First-principles data

- lanthanum aluminate (LaAlO3) in I4/mcm, germanium at the aluminum position (Ge_Al), substitution level 1/8: revPBE (remark: doubtful: it includes the strain energy of another functional's geometry) energy of substitution 6.7 eV
- TaW3Si8 in Fmmm, bismuth at the silicon position (Bi_Si) (next to 5 Si, 1 Ta and 4 W), substitution level 1/16: PET-OMat-S (machine-learned potential) energy of substitution 3.9 eV
- Ga3AsSb2 in P3m1, S substituting for Sb (site 1 of 2), under +3% of biaxial strain in the (0001) plane ({111} on the underlying cubic axes), 1 in 8: PET-OMAD-S (machine-learned potential) energy of substitution -0.5 eV
- Ag6ZnSi in Pmm2, lithium at the zinc position (Li_Zn), substitution level 1/4: r²SCAN energy of substitution -0.9 eV
- GeSb2S2Te2 in R3m, silicon at the antimony position (Si_Sb) (next to 3 S and 3 Te), substitution level 1/8: rev-vdW-DF2 energy of substitution 0.2 eV
- breithauptite (NiSb) in P63/mmc, Sn substituting for Sb, 1 in 16: GGA-PBEsol energy of substitution -0.1 eV
- CaF2-type cobalt disilicide, nickel at the cobalt position (Ni_Co), substitution level 1/8: GGA-PBE (remark: doubtful: it includes the strain energy of another functional's geometry) energy of substitution 0.0 eV
- KCdSb in P4/nmm, Ga substituting for Cd, 1 in 8: MS2 (remark: doubtful: it includes the strain energy of another functional's geometry) energy of substitution 0.3 eV
- boron nitride (BN) in Cmc21, carbon at the nitrogen position (C_N), biaxial ε_∥ = +1% on (11-20), doping level 1/16: PET-OMat-S (machine-learned potential) energy of substitution 4.1 eV
- wurtzite aluminum phosphide, silicon at the phosphorus position (Si_P), substitution level 1/18: PET-OMat-S (machine-learned potential) energy of substitution 2.3 eV
- WMoTe2SSe in P1, Ta substituting for Mo (site 2 of 2), 1 in 4: SevenNet-0+D3(BJ) (machine-learned potential) energy of substitution -0.6 eV
- Hf3ZrNb4N8 in P-6m2, O substituting for N (next to 3 Hf and 3 Nb), 1 in 16: GGA-PBEsol energy of substitution -1.0 eV
- γ-InSe in R3m, S substituting for Se (site 1 of 2), 1 in 14: PBE+D3(BJ) energy of substitution -0.2 eV
- ZrTiSe2Te2 in Pm, As substituting for Se (next to 2 Ti and 1 Zr), 1 in 8: optB88-vdW (remark: doubtful: it includes the strain energy of another functional's geometry) energy of substitution 1.4 eV
- SiSn in R3m, arsenic at the tin position (As_Sn) (next to 4 Sn), substitution level 1/16: GGA-PBEsol energy of substitution -0.1 eV
- WMoSTe3 in P3m1, aluminum at the molybdenum position (Al_Mo), substitution level 1/4: MACE-MPA-0 (machine-learned potential) (remark: doubtful: it includes the strain energy of another functional's geometry) energy of substitution 1.7 eV
- NbMoSe4 in P-6m2, vanadium at the molybdenum position, substitution level 1/4: r2SCAN+D3(BJ) (remark: doubtful: the cells may differ in a second way, such as a distortion that only some of them made, so their differences needn't come from the stated change) energy of substitution 0.1 eV
- alpha-SnO in P4/nmm, F substituting for O, 1 in 16: r2SCAN+D3(BJ) energy of substitution 0.1 eV
- SnGe4SiN8 in C2/m, gallium at the germanium position (Ga_Ge) (4-fold site), substitution level 1/8: GGA-PBEsol energy of substitution 0.5 eV
- Sn2Ge5Si in P3m1, Sb substituting for Si, 1 in 4: r²SCAN (remark: doubtful) energy of substitution 0.3 eV
- Sn5C3 in P-43m, Ga substituting for Sn (4-fold site), 1 in 20: MACE-MPA-0 (machine-learned potential) energy of substitution -0.9 eV
- TaVC in P-3m1, Mo substituting for V, 1 in 8: GGA-PBEsol energy of substitution 0.2 eV
- Sr2TiTaO6 in P4/mmm, barium at the strontium position (Ba_Sr), substitution level 1/8: GGA-PBE energy of substitution 0.2 eV
- L21 TiRu2Al, zinc at the aluminum position (Zn_Al), substitution level 1/8: r²SCAN energy of substitution 1.9 eV
- SnGe9Si2 in P3m1, gallium at the tin position (Ga_Sn), substitution level 1/4: WC (remark: doubtful: it includes the strain energy of another functional's geometry) energy of substitution -0.4 eV
- B6N5P in Cm, sulfur at the nitrogen position (S_N) (site 3 of 5), substitution level 1/15: GGA-PBEsol (remark: doubtful: it includes the strain energy of another functional's geometry) energy of substitution 5.5 eV
- tungsten (W), iron at a substitutional site (Fe_W), substitution level 1/32: GGA-PBEsol energy of substitution 0.8 eV
- α-cadmium indium selenide, gallium at the cadmium position (Ga_Cd), substitution level 1/4: PW91 (remark: doubtful: it includes the strain energy of another functional's geometry) energy of substitution 0.6 eV
- Zr2Ga in I4/mcm, zinc at the gallium position (Zn_Ga), substitution level 1/8: PET-MAD-S 1.6 (machine-learned potential) energy of substitution 0.9 eV
- CsAuTe in Pmma, antimony at the tellurium position (Sb_Te), biaxial ε_∥ = -2.4% on (001), doping level 1/8: PET-OMat-S+D3(BJ) (machine-learned potential) energy of substitution 1.4 eV
- Cd2Ta2O7 in Fd-3m, Bi substituting for Cd, 1 in 8: GGA-PBE (remark: doubtful: it includes the strain energy of another functional's geometry) energy of substitution 0.7 eV
- Si2CGe in P63mc, nitrogen at the carbon position (N_C), substitution level 1/8: MACE-MPA-0 (machine-learned potential) energy of substitution -0.5 eV